First-principles data

r²SCAN run on Ge4 Mn1 Pt3 Y2 (space group P-4m2, #115) finished: number of 4d electrons per yttrium atom in filled states = 2.0, barycentre of the filled part of the Y 4d band referenced to the Fermi energy = -2.74 eV, number of 3d electrons per manganese atom in filled states = 5.6, barycentre of the filled part of the Mn 3d band referenced to the Fermi energy = -3.17 eV, number of 5d electrons per platinum atom in filled states = 9.0, barycentre of the filled part of the Pt 5d band referenced to the Fermi energy = -4.09 eV
r²SCAN run on V12CrSn3 (space group Pmmm) finished: number of 5p electrons per tin atom in filled states = 3.2, barycentre of the filled part of the Sn 5p band referenced to the Fermi energy = -3.49 eV